DFT results

## solid Ga2(tBu)4(C2H4N)2 (C2H4N has SMILES [CH-]=NC), molecular crystal, space group P21/c, Z = 2 in the primitive cell
rev-vdW-DF2 results
Ga-C bond length (avg.): 2.031 Å
Ga-N bond length (avg.): 2.053 Å
shortest H···H contact between neighboring molecules: 2.21 Å
closest approach of carbon and hydrogen atoms in different molecules: 3.02 Å
shortest C···C contact between neighboring molecules: 3.66 Å

## breaking of the Ge-O bond in a cluster model of GeO2, Ge(OH)2F-OGe(OH)3, by aqueous H2O2 along a pathway that preserves the latter's O-O bond, microsolvated by 3 extra waters, 1 mol/L etchant, associative route
ωB97M-V/C-PCM//B3LYP-D4 results
remark: this method missed its lab check
free energy of the product complex with respect to the isolated reactants at 25 °C: 37.7 kJ/mol

## orthorhombic Pca2_1 Hf0.5Zr0.5O2 with Y and Ga on 6.25% and 6.25% of the cation sites and compensating V_O on 3.12% of the O sites, zero pressure, single Hf14Zr14Y2Ga2O62 SQS realization, lowest switching path found with all atoms free to move independently, 32 f.u.
r2SCAN+rVV10 results
transition-state cell volume normalized per cation site: 34.04 Å³
theoretical energy gap (at the transition state): 4.13 eV

## amorphous oxide of In and Ga in the atomic ratio 1:2, Ga atom (neighbours O at 1.82, 1.82 and 1.86 Å; nearest metal In at 2.82 Å; 1.54 Å from the defect) at an O vacancy (charge +1; the missing O was bonded to 1 In and 2 Ga; nearest metals Ga at 1.5 Å, Ga at 2.1 Å, In at 2.2 Å, Ga at 3.4 Å and Ga at 3.4 Å)
r2SCAN meta-GGA results
remark: not checked against measurements; a learned potential made the glass; this method's Ga and In couplings were 30 to 70% too small in two measured radicals; the isotropic part lacks core polarization; this form is never the stable one in HSE06
⁶⁹Ga isotropic HFC constant: 772 MHz
principal ⁶⁹Ga hyperfine coupling constant of smallest magnitude: 710 MHz
⁶⁹Ga hyperfine coupling Ayy (intermediate-magnitude principal value): 715 MHz
⁶⁹Ga HFC tensor principal value of greatest magnitude: 890 MHz

## polar orthorhombic (Pca21) Hf0.5Zr0.5O2 with Si on 6.25% of the cation sites, (111) epitaxial film, -1% biaxial strain, alloy modeled by one Hf15Zr15Si2O64 SQS
DFT (PBEsol) results
remark: not checked against measurements
average low-frequency dielectric constant at constant strain: 26.6
out-of-plane static dielectric constant at fixed strain: 27.7
average high-frequency dielectric constant ε∞: 5.22
static dielectric constant for E ∥ a (long axis), clamped cell: 20.3
ε22^S (static): 29.1
static dielectric constant along the polar c axis at fixed strain: 30.4

## bismuth-doped ZrO2 in the polar Pca2_1 phase, Bi on 18.8% of cation sites with compensating V_O on 4.69% of O sites, 0 GPa, Zr26Bi6O61 quasirandom supercell, single configuration, single domain, 1-axis on the long axis, 3-axis on the polarization vector as defined from cubic fluorite
DFT-LDA results
remark: not checked against measurements; a more distorted form of the stress-free polar phase is lower
elastic tensor component C11: 300 GPa
elastic tensor component C22: 296 GPa
elastic tensor component C33: 305 GPa
elastic tensor component C23: 118 GPa
elastic tensor component C13: 101 GPa
elastic tensor component C12: 118 GPa

## hexagonal 2H-WS2 (P63/mmc) with S sites 2.08% occupied by Cl (7.7×10²⁰ dopants/cm³), layered bulk, neutral dopants in a periodic supercell, undoped r2SCAN+rVV10 lattice parameters, without SOC
r2SCAN on r2SCAN+rVV10 geometries results
remark: not checked against measurements; the sampled k-points may miss some valleys
εF − εc for the undoped host with a jellium background at matched electron concentration: 0.162 eV

## cluster of 5 Sn atoms on Si(111) terminated by a single H on each top Si atom, non-reacted adsorption configuration
r2SCAN+rVV10 results
remark: this method missed its lab check; rests on an intact structure that is metastable against reacting with the surface
energy of the heaped or upright form less the flat-lying form: -0.96 eV

## gaseous IrCl(NH2)⁺, triplet, cation of: amidochloroiridium
B2GP-PLYP-D3(BJ)//ωB97X-D3(BJ) results
remark: the singlet is spin-contaminated, so the true gap is probably about twice this
electronic energy of the singlet state with respect to the triplet state: 0.28 eV

## fluorosilicate glass (SiOF) with 7% F (modelled as Si36F8O68), reaction Si-O + HCl → Si-Cl + H-O of one molecule with one Si-O bond, at one 1.6 Å bond picked as typical, with the attacked Si bonded to 3 O and 1 F, and the leaving O to 2 Si at an angle of 136° to the bond, in the product
r2SCAN+rVV10 results
remark: the glass is a bond-switching model
Si···O separation of the attacked centre and the leaving atom: 2.79 Å
distance of the molecule's chlorine atom from the attacked silicon atom: 2.00 Å
separation between the incoming molecule's Cl and the transferred H: 3.17 Å
internuclear distance r from the migrating H to the leaving-group O: 0.97 Å

## the gas-phase dissociative electron attachment e⁻ + CdBr2 → CdBr⁻ + Br
ωB97M-V//ωB97X-D3(BJ) results
remark: not checked against measurements
minimum energy thermochemically required for the reaction at 0 K: 1.07 eV

## OH⁻ attack on a Si(OH)2F-OSiH3 cluster representing SiO2 with Si–O bond rupture in aqueous medium, 1 further explicit water, etchant at 1 mol/L, associative path
DLPNO-CCSD(T)/CBS//B3LYP-D4 plus ωB97M-V/SMD solvation results
remark: this method missed its lab check; with so few waters the separated reactants lie too high, so the etchant seems too reactive
Gibbs free energy barrier at 25 °C (largest rise from the reactants or any preceding minimum): 52.6 kJ/mol
log10 of the per-bond transition state theory rate in s⁻¹ at 25 °C in 1 M etchant: 3.6

## a free-standing (111) film of 4 cation layers cut from brookite (Pbca) TiO2, indexed on a 9.2 × 5.4 × 5.1 Å cell, bare
r2SCAN+rVV10 results
remark: not checked against measurements
mean interplanar spacing of cation planes 1 and 2 over both film surfaces, indexed from each surface inwards: 3.443 Å
mean interplanar spacing of cation planes 2 and 3 over both film surfaces, indexed from each surface inwards: 3.477 Å

## a shorted capacitor of polar (Pca21) Hf0.5Zr0.5O2 (001) between RhAl(110) electrodes, 8 cation planes thick, ordered alloy, CsCl-type RhAl strained to fit the film, abrupt single-domain model, polarization counted from cubic fluorite
PBEsol on r2SCAN+rVV10 geometries results
remark: not checked against measurements
internal electric field along the film normal (positive along the polarization): 2.1 MV/cm

## gas-phase EI fragmentation pathway AlHBr2 + e⁻ → AlHBr + Br⁺ + 2e⁻
PBE0-D3(BJ)//ωB97X-D3(BJ) results
remark: not checked against measurements
minimum energy thermochemically required for the reaction at 0 K: 15.96 eV

## clean tungsten (110) surface, reaction Mo(NtBu)2(NMe2)2 → Mo(NtBu)2(NMe2)* + NMe2* (Mo(NtBu)2(NMe2)2 = bis(tert-butylimido)bis(dimethylamido)molybdenum) at a full inhibitor layer of aniline (bound by aniline → C6H6N* + ½ H2; 2.0 per nm²), 1.48 nm² slab cell, gas phase at 10 Pa
transition-state theory on optB88-vdW//r2SCAN+rVV10 results
remark: not checked against measurements; an unconfirmed saddle; with estimated vibrations
lg(k/s⁻¹) for the reaction starting from the adsorbed state, 250 °C: -2.4